Simulation summary

According to rev-vdW-DF2, the band of the Si-O stretch of OH bonded to Si (mixed with the motion of the slab's own bonds; bend of OH bonded to Si; 5 modes per cell) at the reacting site before the step O-H* + HfCl4 → O-HfCl3* + HCl on a-SiO$_2$ terminated by OH at an areal density of 4.1 nm⁻² (computational cell 1.5 nm² in area) (remark: one small patch, and a learned potential made the glass) has an average length of the bonds undergoing the stretching vibration of 1.632 Å.